C [Fd-3m], (Be_{C}–V_{C}) defect complex, charge -2, spin 1, about C3v symmetry, nucleus: C with 4 C at 1.51 to 1.55 Å, 1.51 Å from the atom with the most spin, mean of 6 alike; DFT-HSE06; principal ¹³C hyperfine value (smallest in size): -4.43 MHz; principal ¹³C hyperfine value (middle in size): -7.35 MHz; principal ¹³C hyperfine value (largest in size): -7.71 MHz; core-polarization part of the isotropic ¹³C hyperfine coupling: 0.44 MHz